Simulation summary

a shorted capacitor of polar (Pca21) Hf0.5Zr0.5O2 (001) between W(110) electrodes, 8 cation planes thick, ordered alloy, bcc W strained to fit the film, abrupt single-domain model, polarization counted from cubic fluorite, with 1 O added for each outermost cation at its top interface, at the bottom electrode | r2SCAN+rVV10 (remark: this method missed its lab check; includes any change in the interface's bonding) | change in the electron barrier on polarization switching (pointing away from the electrode minus toward it) -0.56 eV | effective screening length -0.047 Å
shorted metal-ferroelectric-metal structure of Pca2_1 Hf0.5Zr0.5O2(111) with Ru(0001) as top and bottom electrodes, 6 cation planes thick, ordered alloy, hcp Ru strained to fit the film, abrupt single-domain model, polarization counted from cubic fluorite, with Pt in place of the metal of the electrode's first plane at its top interface, at the bottom electrode | PBEsol with a finer k-mesh on r2SCAN+rVV10 geometries (remark: the same calculation in r2SCAN+rVV10 missed its lab check; includes any change in the interface's bonding) | change in the electron barrier on polarization switching (pointing away from the electrode minus toward it) -0.20 eV
shorted capacitor of polar (Pca21) Hf0.5Zr0.5O2 (001) on Ti-ended TiN(111) and under Al(111), 8 cation planes thick, ordered alloy, rock-salt TiN and fcc Al strained to fit the film, abrupt single-domain model, polarization counted from cubic fluorite, at the bottom electrode | PBEsol on r2SCAN+rVV10 geometries (remark: the same calculation in r2SCAN+rVV10 missed its lab check; the top electrode is strained by up to 6.9%; an electrode reconstructed; includes any change in the interface's bonding) | change in the electron barrier on polarization switching (pointing away from the electrode minus toward it) 0.56 eV
wurtzite Al0.67Sc0.33N(0001) film sandwiched between two Pt(111) electrodes under short-circuit boundary conditions, 8 cation planes thick, ordered alloy with zigzag chains of the rarer cation, fcc Pt strained to fit the film, abrupt single-domain model, with Hf in place of all the outermost cations at its top interface, at the top electrode | RPBE on r2SCAN+rVV10 geometries (remark: the same calculation in r2SCAN+rVV10 missed its lab check; includes any change in the interface's bonding) | change in the electron barrier on polarization switching (pointing away from the electrode minus toward it) 1.42 eV
wurtzite AlN(0001) film sandwiched between two Pt(111) electrodes under short-circuit boundary conditions, 8 cation planes thick, fcc Pt strained to fit the film, abrupt single-domain model, with 1 N added for each outermost cation at its top interface, at the bottom electrode | PBEsol on r2SCAN+rVV10 geometries (remark: the same calculation in r2SCAN+rVV10 missed its lab check; an electrode reconstructed; includes any change in the interface's bonding) | change in the electron barrier on polarization switching (pointing away from the electrode minus toward it) -0.07 eV
capacitor at V = 0 (film: wurtzite ZnO (0001), both electrodes: TiN (111) with N termination), film: 8 cation layers, single domain, electrodes: rock-salt TiN strained to film | PBEsol on r2SCAN+rVV10 geometries (remark: the same calculation in r2SCAN+rVV10 missed its lab check; an electrode reconstructed; an interface reacted; a band edge may be pinned at the Fermi level; includes any change in the interface's bonding) | change in the electron barrier on polarization switching (pointing away from the electrode minus toward it) 0.31 eV
shorted metal-ferroelectric-metal structure of Pca2_1 ZrO2(001) with Mo(110) as top and bottom electrodes, 8 cation planes thick, bcc Mo strained to fit the film, abrupt single-domain model, polarization counted from cubic fluorite, with 1/2 H added for each outermost cation at its top interface, at the top electrode | LDA on r2SCAN+rVV10 geometries (remark: the same calculation in r2SCAN+rVV10 missed its lab check; includes any change in the interface's bonding) | change in the electron barrier on polarization switching (pointing away from the electrode minus toward it) 0.21 eV
a shorted capacitor of wurtzite Al0.67Sc0.33N (0001) between Mo(110) electrodes, 8 cation planes thick, ordered alloy with zigzag chains of the rarer cation, bcc Mo strained to fit the film, single domain, with Ga in place of all the outermost cations at its top interface, at the top electrode | LDA on r2SCAN+rVV10 geometries (remark: the same calculation in r2SCAN+rVV10 missed its lab check; an interface reacted; includes any change in the interface's bonding) | change in the electron barrier on polarization switching (pointing away from the electrode minus toward it) -1.25 eV
short-circuited Ti(0001)/wurtzite Al0.86Sc0.14N(0001)/Ti(0001) capacitor, 8 cation planes across the film, ordered cation sublattice with zigzag chains of the minority species, film's in-plane lattice imposed on hcp Ti, no domain walls | RPBE on r2SCAN+rVV10 geometries (remark: the same calculation in r2SCAN+rVV10 missed its lab check; an interface reacted; includes any change in the interface's bonding) | change in the electron barrier on polarization switching (pointing away from the electrode minus toward it) -1.03 eV
orthorhombic (Pca2_1) Hf0.5Zr0.5O2(001) ferroelectric capacitor with O-terminated IrO2(100) electrodes at zero bias, 8 cation planes thick, ordered alloy, rutile IrO2 strained to fit the film, abrupt single-domain model, polarization counted from cubic fluorite, with 1/2 O added and 1/2 H added for each outermost cation at its top interface, at the top electrode | r2SCAN+rVV10 (remark: this method missed its lab check; sensitive to spin; includes any change in the interface's bonding) | change in the electron barrier on polarization switching (pointing away from the electrode minus toward it) 0.08 eV | effective screening length 0.008 Å
shorted metal-ferroelectric-metal structure of Pca2_1 Hf0.5Zr0.5O2(001) with Nb(110) as top and bottom electrodes, 8 cation layers thick, ordered alloy, bcc Nb strained to match the film, abrupt interfaces, single domain, polarization referenced to cubic fluorite | RPBE on r2SCAN+rVV10 geometries (remark: the same calculation in r2SCAN+rVV10 missed its lab check; includes any change in the interface's bonding) | change in the electron barrier on polarization switching (pointing away from the electrode minus toward it) 0.02 eV
a shorted capacitor of polar (Pca21) Hf0.5Zr0.5O2 (001) between Mo(110) electrodes, 8 cation planes thick, ordered alloy, bcc Mo strained to fit the film, abrupt single-domain model, polarization counted from cubic fluorite, with Zr in place of all the outermost cations at its top interface, at the bottom electrode | r2SCAN+rVV10 (remark: this method missed its lab check; includes any change in the interface's bonding) | change in the electron barrier on polarization switching (pointing away from the electrode minus toward it) 0.17 eV | effective screening length 0.013 Å